Simulation summary

Formula & Symmetry & Case & Theory & E_strained − E_unstrained [meV atom⁻¹] & Mean in-plane normal stress in the tension-positive convention [GPa] \\
\hline
WP & P-6m2 & +3% biaxial strain in the (0001) plane, other dimensions held & PET-OMat-S (machine-learned potential) & 36.10 & 12.35 \\
ordered Si0.5Ge0.5 & R-3m & (0001) plane strained biaxially by -0.5% & GFN1-xTB (tight binding) & 0.622 & -0.811 \\
Re-Ru-Ir compound ReRu4Ir3 & P3m1 & -3% biaxial (11-20) strain at constant perpendicular cell length & MACE-MPA-0 (machine-learned potential) & 77.98 & -32.29 \\
YPbPS & P4/mmm & -4.5% biaxial (001) strain at constant perpendicular cell length & MACE-MPA-0 (machine-learned potential) & 66.59 & -10.72 \\
ordered Hg0.5Zn0.5Se0.5Te0.5 & P2 & (001) plane strained biaxially by -1.5% & MACE-MPA-0 (machine-learned potential) & 1.923 & -0.773 \\
Co-Pt-Pd-Ni compound CoPtPdNi & Pm & (001) plane strained biaxially by -1% & EAM (force field) & 1.209 & -1.534 \\
CuGaSiO4 & Cc & (001) plane strained biaxially by -0.5% & r2SCAN+D4 & 0.332 & -0.977 \\
SnSi4Ge5 & R3m & +2% biaxial strain in the (0001) plane, other dimensions held & GFN1-xTB (tight binding) & 9.121 & 2.904 \\